Rb2CoAuO4 in Amm2
functional: r²SCAN+U
nearest neighbours (Co–O): 1.83 Å
nearest neighbours (Au–O): 2.00 Å
nearest neighbours (Rb–O): 2.78 Å